compound & method & remark & σ(min. single-hop E_a) over void-adjacent sites (O2 migration, q = 0) [eV] \\
\hline
O2 molecule at an interstitial site in amorphous InGaZnO with an In:Ga:Zn ratio of 2:1:1 & HSE06 & a learned potential made the glass; not checked against measurements; only 4 of 8 sites gave a value; it may sooner change its charge at most sites; a lower hop is often missed; one hop doesn't show how mobile it is; the sites that gave a value needn't be typical & 0.97 \\